Compound  Symmetry  Case  Method  Remark  Result
gas-phase dissociative ionization e⁻ + n-C3F7I → CF2ICF2 + CF3⁺ + 2 e⁻  -  parent molecule: heptafluoro-1-iodopropane  B2GP-PLYP-D3(BJ)//ωB97X-D3(BJ)  this method's mean absolute error is over its lab check's limit  thermochemical threshold energy at 0 K 12.78 eV
gas-phase dissociative electron attachment e⁻ + GaMe2(hfac) → GaMe(hfac) + CH3⁻  -  hfac: hexafluoroacetylacetonato  r2SCAN-D4//ωB97X-D3(BJ)  not checked against measurements  thermochemical threshold energy at 0 K 2.89 eV
amorphous Ga-Zn oxide (Ga:Zn = 1:2)  -  Zn atom (bonded to 4 O at 1.92 to 2.10 Å), defect-free, quenched sample 2  r2SCAN with semicore states  such values missed their lab check; a learned potential made the glass  quadrupole coupling C_Q of ⁶⁷Zn 18.3 MHz
gas-phase reaction GaEt3 + H2S → GaEt2(SH) + C2H6  -  -  ωB97M-V//PBE0-D3(BJ)  not checked against measurements  reaction enthalpy at 298 K -121.8 kJ/mol; Gibbs energy of reaction at 298 K and 1 bar -121 kJ/mol; Gibbs energy of reaction at 500 K and 1 bar -121 kJ/mol; Gibbs energy of reaction at 700 K and 1 bar -122 kJ/mol
ordered Hf0.5Zr0.5O2  Pc, No. 7  O interstitial neighboring interstitial H, polar orthorhombic phase, Hf and Zr in alternate (001) planes, charge +1, at a 3-fold site of O, C1 symmetry, local vibrational mode: the highest of 4, mainly a stretch of O-H  r2SCAN  -  share of the mode's kinetic energy (on the defect's H) 0.94; share of the mode's kinetic energy (on an O 0.97 Å from the defect's H) 0.06
gas-phase dissociative ionization e⁻ + GaBr3(NHMe2) → GaBr3⁺ + HNMe2 + 2 e⁻  -  -  r2SCAN-D4//ωB97X-D3(BJ)  not checked against measurements  thermochemical threshold energy at 0 K 11.73 eV
Al2O3/GaN(0001) interface with a nearby oxygen vacancy  -  0.8 Å into the amorphous Al2O3 from interface 1, the Ga face, (0001), of GaN against Al2O3, total charge 0, reaction: the O vacancy + H2 → 2 H on its cations  r2SCAN + harmonic transition-state theory  one path at one site in one model; only H's modes are counted; no tunnelling; not checked against measurements  kinetic isotope effect on the forward rate, hydrogen over deuterium (at 125 °C) 3.7; kinetic isotope effect on the forward rate, hydrogen over deuterium (at 400 °C) 2.6; kinetic isotope effect on the reverse rate, hydrogen over deuterium (at 125 °C) 2.4; kinetic isotope effect on the reverse rate, hydrogen over deuterium (at 400 °C) 1.8
BuOH adsorbed on amorphous SiO2 with 2.1 OSiMe3 and 2.1 OH per nm²  -  adsorbed as the whole molecule, 0.69 per square nanometre  ωB97M-V//r2SCAN+rVV10  not checked against measurements; distant slab atoms move, so it may depend on the cell's size; one small patch, and a learned potential made the glass; the surface is metastable, as it has a lower form  adsorption energy (negative if bound) -0.97 eV
clean GaAs(001)-c(4×4)β surface  -  reaction SiH4(g) → SiH3* + H* (dissociative adsorption) at the two atoms of one dimer (bare As and bare As), dimer at the centre of its block, simulation cell of 1.28 nm²  r2SCAN+rVV10  -  Si-As distance at the transition state (a bond that the reaction forms) 2.47 Å; H-As distance at the transition state (a bond that the reaction forms) 1.86 Å; Si-H distance at the transition state (a bond that the reaction breaks) 1.93 Å; lower bound on the transition state's imaginary frequency 455 cm-1
am-InGaZnO4 with a surface OH concentration of 6.9 per nm²  -  Cl atom (in AlClHO; bonded to Al) of the adsorbed product of the step O-AlMeCl* + H2O → O-AlCl(OH)* + CH4 (earlier: AlMe2Cl monomer binds at O-H and loses Me as CH4), surface coverage 0.86 nm⁻²  HSE06 ΔSCF on r2SCAN+rVV10 geometries  its lab check passed, but had no case like this; one small patch, and a learned potential made the glass; the surface is metastable, as it has a lower form; the product may have lower forms  core-level Cl 2p3/2 binding energy (from the vacuum level of the adsorbate-free surface, calibrated to one measured line) 204.20 eV
β-Si3N4(0001) (initially 6.0 F/nm² + 6.0 NH/nm²) after 0.7 (N → 3 F) exchanges per nm²  -  reaction N(surface) + 3/2 F2(g) → 3 F(surface) + 1/2 N2(g), lateral cell area of 1.50 nm²  r2SCAN+rVV10  not checked against measurements; a rebuilt layer, which a real surface needn't reach  mean reaction energy (from zero up to this coverage) -10.09 eV
gold segregated at the Cu(111)∥Ru(0001) coincidence interface  -  one impurity atom per 0.72 nm², near-coincidence match of 13:12 surface cells, in-plane rotation 16.1°, misfit accommodated by straining the ruthenium -2.7% and -2.7%  RPBE  the same calculation in r2SCAN missed its lab check; an idealized interface, with no sites tried inside the Ru; the conductor would break within itself first  Rice-Wang change in the work of separation per solute atom (negative if embrittling) (solute on the Ru fracture surface) -0.10 eV